ilmenite-type calcium stannate, -4.5% biaxial (0001) strain at constant perpendicular cell length by r²SCAN (remark: doubtful) → hole mass (harmonic mean over directions) 2.384 m_e
HgZnCuBSe₄ [I4̄, #82], uniaxial strain ∥ [100]: -0.5% by GGA-PBEsol → hole mass (harmonic mean over directions) 0.169 m_e, energy relative to the unstrained cell 0.097 meV/atom, uniaxial stress, positive in tension -0.285 GPa
NbF₅ (niobium pentafluoride) [P4/n, #85], pressurized to 4.5 GPa by EV93 (remark: doubtful) → hole mass (harmonic mean over directions) 6.595 m_e
V₃Ta₃N₁₀ [Amm2, #38] by GGA-PBEsol → hole mass (harmonic mean over directions) 0.372 m_e
ReLi₂Br₆ [P3̄1m, #162] by r²SCAN+rVV10 (remark: not the ground state; doubtful) → hole mass (harmonic mean over directions) 1.442 m_e
P [R-3m], at 2 GPa by rVV10 (remark: doubtful: two programs disagree under rVV10) → hole mass (harmonic mean over directions) 1.396 m_e [experiment: P (black phosphorus, Cmce) at ambient pressure: hole mass 0.222 m_e (single crystal, cyclotron mass, field perpendicular to ac plane, 1.3-3.2 meV, cyclotron resonance)]
GaHg₂NaS₄ [I4̄2m, #121], +2.25% biaxial (001) strain at constant perpendicular cell length by LDA → hole mass (harmonic mean over directions) 0.278 m_e
LaSH [P6̄m2, #187] by WC → hole mass (harmonic mean over directions) 0.409 m_e, shear modulus (Hill average) 54.61 GPa, Young's modulus (Hill average) 135.6 GPa, elastic constant C11 172.3 GPa, elastic constant C12 62.12 GPa
V₂O₅ (vanadium pentoxide) [P1̄, #2] by rev-vdW-DF2 → hole mass (harmonic mean over directions) 2.380 m_e
ScGaCu₂S₄ [I4̄, #82] by GGA-PBEsol (remark: doubtful) → hole mass (harmonic mean over directions) 2.629 m_e
Pb₄S₃Te [C2/m, #12], uniaxial strain ∥ [100]: +1.5% by GGA-PBEsol (remark: doubtful: the gap is so narrow that the bands may be inverted) → hole mass (harmonic mean over directions) 0.121 m_e
AlGaInTe₃ [Cm, #8], +2.4% biaxial (001) strain at constant perpendicular cell length by r²SCAN+D3(BJ) → hole mass (harmonic mean over directions) 0.717 m_e, energy relative to the unstrained cell 6.533 meV/atom, mean in-plane stress, positive in tension 1.283 GPa
Ag₂MgBaAs₂O₈ [P3̄, #147], using the BaMgAg₂V₂O₈ cell parameters by TM (remark: doubtful) → hole mass (harmonic mean over directions) 1.992 m_e
C6H4N2O4 [P21/c], at 4.5 GPa by HISS (remark: doubtful) → hole mass (harmonic mean over directions) 2.031 m_e
GeSnO4 [C2] by r²SCAN (remark: doubtful) → hole mass (harmonic mean over directions) 4.562 m_e
CsTlSnF6 [P312] by GGA-PBEsol (remark: doubtful) → hole mass (harmonic mean over directions) 5.009 m_e
Sr₂NH (strontium nitride hydride) [Fd3̄m, #227], using the Sr₂NF cell parameters by r²SCAN+D3(BJ) → hole mass (harmonic mean over directions) 4.554 m_e
Cd5ZnS5Se [Cm] by LDA → hole mass (harmonic mean over directions) 0.280 m_e
brookite titanium dioxide, [001], [100] shear strain component = +3.6% by r²SCAN → hole mass (harmonic mean over directions) 1.523 m_e, energy relative to the unstrained cell 4.799 meV/atom, shear stress 3.959 GPa [experiment: unstrained TiO2 (anatase, I41/amd): hole mass 0.8 m_e (298 K)]
TlIBr6 [R-3m] by GGA-PBEsol (remark: doubtful) → hole mass (harmonic mean over directions) 1.091 m_e
SO₃ (sulfur trioxide) [P2₁/c, #14], [001], [010] shear strain component = +6.75% by mBEEF → hole mass (harmonic mean over directions) 3.981 m_e, median energy of the optical transitions 11.53 eV
GaYSc₃N₅ [Imm2, #44] by rSCAN → hole mass (harmonic mean over directions) 0.443 m_e
Zn₂HgMg₃S₆ [P1, #1], P1-type order, 50% pairs of dissimilar atoms by GGA-PBEsol → hole mass (harmonic mean over directions) 0.579 m_e, energy relative to the Cm order with 33% unlike pairs -0.685 meV/atom
Ag₃Rb₂CsAs₂ [R3̄m, #166], -4.5% biaxial strain parallel to (0001) by r²SCAN → hole mass (harmonic mean over directions) 0.477 m_e, energy relative to the unstrained cell 16.62 meV/atom, mean in-plane stress, positive in tension -2.068 GPa